reaction Mo(N(CH3)2)4(g) + 8/3 NH3(g) → Mo(s) + 10/3 N2(g) + 8 CH4(g)
functional: ωB97M(2) with measured sublimation enthalpies
remark: the same calculation in ωB97M-V missed its lab check
reaction enthalpy ΔH at T = 298 K: -6.09 eV

the reaction Ru(C6H6)(tmm)(g) + 4 (CH3)2NNH2(g) → Ru(s) + C6H6(g) + 4 CH3NCH2(g) + 4 HCN(g) + 7 H2(g), tmm: trimethylenemethane
functional: ωB97M-V with measured sublimation enthalpies
remark: this method missed its lab check
reaction enthalpy ΔH at T = 298 K: 3.48 eV

reaction Ir(C2H4)2Cp(g) + 37/2 O3(g) → Ir(s) + C2H4(g) + 7 CO2(g) + 37/2 O2(g) + 9/2 H2O(g)
functional: CCSD(T) with measured sublimation enthalpies
reaction enthalpy ΔH at T = 298 K: -69.19 eV